Simulation summary

Formula	Case	Functional	Remark	Result
pristine Cu(111)	C atom (bonded to 3 H and Si; one of 3 alike) of intact adsorbed SiMe3(OH), areal coverage of 1.14 per square nanometer	r²SCAN ΔSCF on r²SCAN+rVV10 geometries	its lab check passed, but had no case like this; the hole is probably overscreened in this small cell	C 1s BE (vs. EF, one-point calibration to experiment) 284.25 eV
(0001) surface of β-Si3N4 with OH and NH coverages of 6.0 and 6.0 nm⁻²	C atom (bonded to H, 2 C and Mg; one of 10 alike) of intact adsorbed MgCp2, areal coverage of 0.67 per square nanometer	PBEsol ΔSCF on r²SCAN+rVV10 geometries	its lab check passed, but had no case like this; the surface is metastable, as it has a lower form	binding energy Eb of the carbon 1s level with respect to the vacuum level of the surface without adsorbates (calibrated to one measured line) 288.96 eV
Mo(110)-(2×1)-O (θ = 1/2, 3-fold hollow sites)	C atom (in C3H7O; bonded to H, O and 2 C) of reacted Ti(OiPr)4 (split into C9H21O3Ti (on Mo and O) and C3H7O (on Mo)), areal coverage of 0.55 per square nanometer	r²SCAN ΔSCF on r²SCAN+rVV10 geometries	its lab check passed, but had no case like this; other products may be lower	C 1s BE (vs. EF, one-point calibration to experiment) 286.18 eV
hydroxylated monoclinic ZrO2(-111) surface (4.5 bridging OH/nm²)	C atom (bonded to H, 2 C and Pt; one of 3 alike) of intact adsorbed Pt(MeCp)Me3, areal coverage of 0.75 per square nanometer	HSE06 ΔSCF on r²SCAN+rVV10 geometries	its lab check passed, but had no case like this	binding energy Eb of the carbon 1s level with respect to the vacuum level of the surface without adsorbates (calibrated to one measured line) 289.49 eV